- orthorhombic Pca2₁ ZrO2, (011)-oriented film, +1% biaxial strain: r2SCAN+rVV10 volume per cation 34.29 Å³, mean polar displacement of the anions from their fluorite sites 0.280 Å, average in-plane stress (positive = tensile, negative = compressive) 3.4 GPa
- wurtzite AlN with 8.33% Zn and 8.33% Si on the cation sublattice, (0001)-oriented film at +2% biaxial strain, single Al40Zn4Si4N48 special quasirandom structure: r2SCAN+rVV10 volume per cation 21.35 Å³, ratio of the c to the a lattice parameter 1.558, average internal parameter u 0.3861, average in-plane stress (positive = tensile, negative = compressive) 8.7 GPa
- Cr-doped zinc-blende AlN (4.17% of cations replaced), 0 GPa, Al46Cr2N48 quasirandom supercell, single configuration: r2SCAN+rVV10 volume per cation 20.91 Å³, total magnetic moment of the cell (spin only, ferromagnetic initialization) 6 μB
- wurtzite AlN with Sc on 33.3% of the cation sites, (0001) film at +2% biaxial strain, one quasi-random Al32Sc16N48 cell, lowest unconstrained path found for polarization reversal in 48 formula units: r2SCAN+rVV10 saddle-point volume per cation site 23.21 Å³, c/a at the transition state 1.456, theoretical energy gap (at the transition state) 2.88 eV